Ti$_{2}$Co$_{5}$NiAl$_{4}$ (I4/mmm) by PBEsol+DMFT => largest local d moment surviving at long times in the paramagnet 0.284 μB, maximum equal-time d-shell moment 1.592 μB, quasiparticle mass renormalization 1.472
Cu$_{2}$HgTiSeTe$_{3}$ (Cm) by r²SCAN (remark: doubtful: the gap is so narrow that the bands may be crossed or inverted) => calculated bandgap 0.10 eV
Ni$_{3}$PtPd$_{3}$Al (C2/c) by BEEF-vdW (remark: doubtful: it includes the strain energy of another functional's geometry) => ΔE$_{f}$ -0.21 eV atom⁻¹
FeNi4Zn2Sn (P4/mmm) by DFT-LDA (remark: not the ground state) => magnetic moment per atom 0.41 μB per atom
1T-PtS2 (P-3m1), +2.25% shear strain between [11-20] and [0001] by HSE06+D3 => calculated direct band gap 1.625 eV, energy difference ΔE with respect to the unstrained lattice 0.657 meV/atom, shear stress τ 0.520 GPa
CuZr (Pm$\bar{3}$m) by DFT-LDA => density of states N(E) averaged over approximately E$_{F}$ ± 0.2 eV 1.302 states/eV per atom, Fermi-surface average of v$_{F}$ 3.158 10⁵ m/s
Na$_{2}$MgHgF$_{6}$ (R3), R3 order with 77% unlike pairs by r²SCAN => CBM effective mass 0.72 mₑ
MnPt2Co3 (C2/m) by GGA-PBEsol => cell parameter a 8.233 Å, lattice constant b 3.665 Å, c 5.194 Å, volumetric mass density 13.90 g/cm³, mean distance to the closest neighbouring atom 2.564 Å, conventional unit cell angle β 108.6 degrees
ZrCo$_{3}$ (Pm$\bar{3}$m), on the lattice of ZrIr3 by GGA-PBEsol => magnetic moment per atom 0.68 μB per atom
SbCl$_{5}$ (P6$_{3}$/mmc), at 1.5 GPa by PBEsol+D3(BJ) => calculated bandgap 1.38 eV
CrS (P6$_{3}$/mmc), +2.4% biaxial strain in the (0001) plane, other dimensions held by WC => magnetic moment per atom 0.00 μB per atom
CaK$_{2}$Se$_{2}$ (P$\bar{3}$m1), -0.8% biaxial strain in the (10-10) plane by HSE => volume 31.6 Å³ per atom
CrC (Fm$\bar{3}$m) by MACE-MPA-0 (machine-learned potential) => volume 8.1 Å³ per atom
W$_{4}$PtGaS$_{8}$ (F$\bar{4}$3m) by GGA-PBEsol => ΔE$_{f}$ -0.55 eV atom⁻¹
BaCaTaNbO6 (F-43m), +1% uniaxial strain along [001] by GGA-PBEsol => volume 13.2 Å³ per atom
Cs$_{2}$Mg$_{2}$Zn$_{6}$As$_{3}$P$_{3}$ (C2), C2 order with 73% unlike pairs by GGA-PBEsol => calculated direct band gap 0.333 eV
SnPb$_{5}$S$_{2}$Se$_{4}$ (C2/m) by r²SCAN => volume 28.1 Å³ per atom
Si$_{8}$C$_{2}$SnGe$_{5}$ (Fmm2) by r²SCAN => density of states N(E) averaged over approximately E$_{F}$ ± 0.4 eV 0.097 states/eV per atom
KRbU2O6 (Fm-3m), +1% uniaxial strain along [111] by MACE-MPA-0 (machine-learned potential) => energy difference ΔE with respect to the unstrained lattice 0.665 meV/atom, applied uniaxial stress (σ > 0 for tension) 1.301 GPa
Hg3Zn3S4Se2 (P3m1), +1.5% uniaxial strain along [11-20] by r²SCAN => calculated direct band gap 0.157 eV
Nb11Ta (Cmmm) by GGA-PBEsol => volume 17.5 Å³ per atom
ZrTi$_{6}$C$_{2}$N$_{5}$ (Cm), -3% uniaxial strain along [010], other dimensions held by GGA-PBEsol => density of states N(E) averaged over approximately E$_{F}$ ± 0.4 eV 0.326 states/eV per atom, energy difference ΔE with respect to the unstrained lattice 19.38 meV/atom, applied uniaxial stress (σ > 0 for tension) -22.18 GPa
Bi2VAlO6 (P4/mmm) by SevenNet-0 (machine-learned potential) => volume 11.8 Å³ per atom
Ba$_{6}$SnO$_{8}$ (Fm$\bar{3}$m) by HSE => volume 20.7 Å³ per atom